* Ti2V3 intermetallic [Fmmm, #69]: hybrid DFT (HSE06) lowest optical phonon at the zone centre (negative if imaginary) -75.37 cm⁻¹
* Ba3OS2 [P-3m1, #164], +0.8% strain applied along the [1-100] axis: hybrid DFT (HSE06) lowest optical phonon at the zone centre (negative if imaginary) 41.44 cm⁻¹
* indium gallium aluminum antimonide In2GaAl2Sb5 [R3m, #160], at 0.5 GPa: GAM lowest optical phonon at the zone centre (negative if imaginary) 26.17 cm⁻¹
* ordered Ir2Ge0.5Si0.5 [P4/mmm, #123], fixed Ni4GeSi cell: DFT-PBEsol lowest optical phonon at the zone centre (negative if imaginary) 131.7 cm⁻¹
* MgCdSSe [P3m1]: DFT-PBEsol lowest optical phonon at the zone centre (negative if imaginary) 47.73 cm⁻¹, mean lattice thermal conductivity at 300 K 9.039 W/(m K), lattice thermal conductivity across the c axis at 300 K 9.249 W/(m K), lattice thermal conductivity along the c axis at 300 K 8.618 W/(m K), mean lattice thermal conductivity at 300 K with a single isotope of each element 9.299 W/(m K)
* TaWGe2Si2 [C2/m]: PET-MAD-S 1.6 (machine-learned potential) lowest optical phonon at the zone centre (negative if imaginary) 136.5 cm⁻¹
* hafnium zirconium tantalum germanide HfZrTa2Ge2 [I4mm, #107], +1% strain applied along the [110] axis: MACE-MPA-0 (machine-learned potential) lowest optical phonon at the zone centre (negative if imaginary) 82.37 cm⁻¹
* lanthanum gold telluride LaAuTe2 [Pnnm, #58]: DFT-PBEsol lowest optical phonon at the zone centre (negative if imaginary) -29.22 cm⁻¹
* MoO3 [P63]: DFT-PBEsol lowest optical phonon at the zone centre (negative if imaginary) 154.1 cm⁻¹
* wurtzite zinc telluride, -2.4% (10-10) biaxial strain: DFT-PBEsol lowest optical phonon at the zone centre (negative if imaginary) 34.77 cm⁻¹
* In4NPAs2 [P3m1, #156], +3% biaxial strain parallel to (10-10), zero out-of-plane strain: DFT (r2SCAN) lowest optical phonon at the zone centre (negative if imaginary) 38.00 cm⁻¹
* B6AsP3Sb2 [P1, #1]: DFT-PBEsol lowest optical phonon at the zone centre (negative if imaginary) 126.4 cm⁻¹